Simulation summary

With r²SCAN+rVV10, we obtain for the V(Te) (q = 0) defect (site 4 of 8) in MoW₃Te₈ (Pm, #6) (24-atom cell) a density of states within about 0.4 eV of the Fermi energy of 0.350 states/eV per atom.

With DFT (r2SCAN), we obtain for a (100)-oriented surface of Ag₂AlGaAs₂I₂ (C2, #5) (15.3 Å film) an EA of 4.2 eV.

Calculations on BaSr2HfTi2O9 (P-3m1) with DFT-PBE yield a volumetric mass density of 6.176 g/cc, a ⟨dNN⟩ of 2.155 angstrom, a unit-cell edge length a of 5.701 angstrom, a unit-cell parameter c of 6.981 angstrom, an average distance between Ba and its 12 nearest neighbours of 2.857 angstrom and an average distance between Sr and its 12 nearest neighbours of 2.848 angstrom.

Calculations on the (010) surface of Ca2PbO4 (Pbam) (14.6 Å film) with HSE06@PBE yield an EA of 3.2 eV.

Calculations on a (112̄0)-oriented surface of Al₂GaAs₃ (P3m1, #156) (6.0 Å film) with SCAN yield an EA of 5.0 eV.

With DFT-PBEsol, we obtain for a (112̄0)-oriented surface of Mg₂LaTaO₆ (R3̄, #148) (8.4 Å film) an E_surf of 1.0 J m-2.

With PW91, we obtain for the Nb(Hf) defect in HfWCN (P3m1, #156) (1 in 9) (remark: doubtful: it includes the strain energy of another functional's geometry) an energy of substitution of 0.3 eV.

With PET-OMat-S (machine-learned potential), we obtain for a (110)-oriented surface of L21 Ru₂FeSi (6.3 Å film) an E_surf of 2.1 J m-2.

With SevenNet-0+D3(BJ) (machine-learned potential), we obtain for the Hᵢ (q = 0) defect in B1 CsF (32-atom cell, F-rich) (remark: doubtful: the cell's symmetry or starting geometry may have kept it from a lower structure) a formation energy of 0.1 eV.

With MACE-MPA-0 (machine-learned potential), we obtain for the (11-20) surface of Pb4SnSe4Te (R3m) (6.5 Å film) an E_surf of 0.4 J m-2.

Calculations on the (100) surface of PtNiGe (Pmmn) (9.8 Å film) with PET-MAD-S 1.6 (machine-learned potential) yield an E_surf of 1.3 J m-2.

Calculations on HfTiV₂O₈ (Immm, #71) with DFT-PBEsol yield an average distance between Hf and its 6 nearest neighbours of 2.051 angstrom.